Simulation summary

Sc2CuSi2 (C2/m) by r2SCAN → mass per unit volume 4.21 g/cm^3, E_hull (compound itself excluded from the hull) 21 meV atom⁻¹, E_coh per atom 5.00 eV per atom, D(E_F) 0.55 per eV per atom
CuSnF6 (P-1) by PBE → mass per unit volume 4.19 g/cm^3, E_hull (compound itself excluded from the hull) -44 meV atom⁻¹, E_coh per atom 3.79 eV per atom
CdI2-type CoO2 by r2SCAN+rVV10 → mass per unit volume 5.22 g/cm^3, E_hull (compound itself excluded from the hull) 120 meV atom⁻¹, E_coh per atom 4.61 eV per atom
Ba3Ca3TlBi2 (P-62m) by r2SCAN+rVV10 → mass per unit volume 5.58 g/cm^3, E_hull (compound itself excluded from the hull) -7 meV atom⁻¹, E_coh per atom 3.16 eV per atom, D(E_F) 0.73 per eV per atom